SevenNet-0 (machine-learned potential) run on ordered Ni3Sn0.25Si0.75 [#123] finished: polycrystalline shear modulus in the Voigt-Reuss-Hill approximation = 57.62 GPa, Young's modulus (Voigt–Reuss–Hill average) = 156.9 GPa, elastic constant C11 = 250.8 GPa, elastic constant C12 = 164.0 GPa, elastic constant C13 = 158.3 GPa, elastic constant C33 = 243.6 GPa
GGA-PBEsol run on Ca3MgZn2N2As2 [#6] finished: orientationally averaged effective hole mass (harmonic average) = 0.150 m_0, median optical transition energy = 3.583 eV